Simulation summary

an interstitial N2 molecule in amorphous In-Ga-Zn oxide (In:Ga:Zn = 1:3:2) by DD-PBE0 (remark: a learned potential made the glass; not checked against measurements; a lower hop is often missed; one hop doesn't show how mobile it is) → σ of the lowest single-hop migration energy E_m of N2 over void-adjacent sites (q = 0) 0.91 eV
interstitial O2 molecule in amorphous In-Ga-Zn oxide (In:Ga:Zn = 3:2:1) by r2SCAN (remark: a learned potential made the glass; not checked against measurements; it may sooner change its charge at most sites; a lower hop is often missed; one hop doesn't show how mobile it is; the sites that gave a value needn't be typical) → σ of the lowest single-hop migration energy E_m of O2 over void-adjacent sites (q = 0) 0.19 eV